r2SCAN+rVV10 gives the TiN/Al0.67Sc0.33N/TiN stack in short circuit ((0001)-oriented wurtzite film, Ti-terminated (111) electrodes) (8 cation planes thick, ordered alloy with zigzag chains of the rarer cation, rock-salt TiN strained to fit the film, abrupt single-domain model, with 1/3 N removed and 1/3 O added for each outermost cation at its top interface, polarized toward the top interface, planes counted from the interface that the polarization points away from) (remark: not checked against measurements; the electrode is strained by up to 5.6%) a layer-averaged cation Bader charge (cation layer 7) of 2.23 e and a layer-averaged cation Bader charge (cation layer 8) of 1.55 e.